DFT results

Q: What does r²SCAN give for the Ag_Pd defect in Pd₂YLa (No. 123) (substitution level 1/16)?
A: The substitution energy is 1.13 eV.

Q: What does DFT-LDA give for GaNiZr₄ (No. 124)?
A: The density of states within about 0.4 eV of the Fermi level is 1.180 states/eV per atom.

Task: estimate the PET-OMat-S (machine-learned potential) result for the Au_Ti defect in AlTi₃C (No. 12) (substitution level 1/21).
Answer: substitution energy 2.08 eV

Task: estimate the HSE result for a neutral Ga vacancy (4-fold site) in Sr5InGa5 (P-6m2) (33-atom cell).
Answer: density of states within about 0.4 eV of the Fermi level 0.446 states/eV per atom

Q: What does r²SCAN give for Y substituting for Ba in BaSrSi (Pnma) (1 in 8)?
A: The net spin moment of the cell is 0.926 μB and the largest spin moment on one atom is 0.148 μB.

Task: estimate the DFT-LDA result for KCsS(100) surface (No. 129) (12.6 Å thick).
Answer: ionization potential 3.23 eV

Q: What does BEEF-vdW give for a neutral Ni-on-Sn antisite (site 2 of 3) in Ni2InSn (Pmm2) (24-atom cell)?
A: The density of states within about 0.4 eV of the Fermi level is 0.698 states/eV per atom, the spin polarisation near the Fermi level is -19.26 %, the net spin moment of the cell is 1.259 μB and the largest spin moment on one atom is 0.727 μB.

Task: estimate the GAM result for the Bi_Sb defect (11-fold site) in Ru₃Ti₂Sb₂ (No. 160) (substitution level 1/14).
Answer: computed widest gap near the Fermi level 0.208 eV and computed gap between filled and empty levels 0.208 eV